DFT results

Within SCAN, the Pd-Ag-Cu-In compound Pd₃AgCuIn (P3m1) (remark: doubtful: it includes the strain energy of another functional's geometry) is found to have a formation energy from the elements of -0.3 eV atom⁻¹.
the Mg-Ag compound MgAg₃ (Cmmm) was studied in PBE, where its formation energy from the elements equals -0.1 eV atom⁻¹.
Within PET-OMat-S (machine-learned potential), TaSi₄C₅ (P3m1) is found to have a formation energy from the elements of -0.1 eV atom⁻¹.
calcium zinc oxide (CaZnO₂) (I4₁/amd) was studied in PBEsol, where its formation energy from the elements equals -2.2 eV atom⁻¹.
strontium lead hafnium oxide (SrPbHf₂O₆) (Pmm2) was studied in LAK, where its formation energy from the elements equals -3.3 eV atom⁻¹.
Within r2SCAN+D3(BJ), AgAlPCl (R3m) (remark: doubtful: it includes the strain energy of another functional's geometry) is found to have a formation energy from the elements of -0.5 eV atom⁻¹.
niobium carbide (Nb₅C₆) (P6₃/mcm) was studied in r2SCAN, where its formation energy from the elements equals -0.2 eV atom⁻¹.
ZrSi₂O₆ (C2/c) was studied in PBE, where its formation energy from the elements equals -3.0 eV atom⁻¹.
Ge₂ZrTiO₆ (Pmm2) was studied in MACE-MPA-0 (machine-learned potential), where its formation energy from the elements equals -2.3 eV atom⁻¹.
Within PBE, gallium aluminum antimonide (GaAlSb₂) (Cm) (remark: doubtful: it includes the strain energy of another functional's geometry) is found to have a formation energy from the elements of -0.2 eV atom⁻¹.
yttrium cobalt carbide (YCoC₂) (Amm2) was studied in RPBE (remark: doubtful: it includes the strain energy of another functional's geometry), where its formation energy from the elements equals -0.4 eV atom⁻¹.
Cd3HgSeSTe2 (P3m1) was studied in PBEsol, where its formation energy from the elements equals -0.4 eV atom⁻¹.
Within PBE, strontium silver gold phosphide (Sr₂AgAuP₂) (P6̄m2) is found to have a formation energy from the elements of -0.9 eV atom⁻¹.
Within PBE, Zn₅S₃Se₂ (Imm2) is found to have a formation energy from the elements of -0.5 eV atom⁻¹.
RbPbI₃ (rubidium lead triiodide) (Pnma) was studied in PBE, where its formation energy from the elements equals -1.2 eV atom⁻¹.
Within PBE+D3(BJ)-ATM, VS (Cmcm) is found to have a formation energy from the elements of -1.1 eV atom⁻¹. Experiment gives VS (phase not stated) a formation enthalpy of -188 kJ/mol (298 K).